We ran PBEsol on monoclinic RbBrI6 in C2/m, monoclinic (lattice fixed to that of CsBrI6) and found that its average nearest-neighbour interatomic distance is 2.933 Å and its average nearest-neighbor distance at the 6-coordinate Rb site is 3.604 Å.
When hexagonal Ni3AuSn2 in P63/mmc, hexagonal is calculated with r2SCAN, the heat of formation is -0.14 eV per atom.